When KTaWO6 (Ima2) is calculated with DFT (r2SCAN), the lattice thermal conductivity along a at 300 K by the Boltzmann equation in r2SCAN is 1.86 W/(m K), the lattice thermal conductivity along b at 300 K by the Boltzmann equation in r2SCAN is 1.77 W/(m K), the lattice thermal conductivity along c at 300 K by the Boltzmann equation in r2SCAN is 1.55 W/(m K), the free path beyond which half of the heat is carried at 300 K by the Boltzmann equation in r2SCAN is 4.3 nm, the mean lattice thermal conductivity with one isotope of each element at 300 K by the Boltzmann equation in r2SCAN is 1.73 W/(m K) and the share of the heat-carrying phonons' scattering that is by four-phonon collisions at 300 K by the Boltzmann equation in r2SCAN is 14.0 %.
When InPt2 (I41/amd, no. 141) is calculated with DFT (r2SCAN), the magnetic moment is 0.00 μB/atom.
When Cu4ZrSi3 (P4/mmm, no. 123) is calculated with DFT (r2SCAN), the magnetic moment is 0.00 μB/atom.
We ran DFT (r2SCAN) on cubic hafnium pyrovanadate (Pa-3, no. 205) and found that its magnetic moment is 0.00 μB/atom.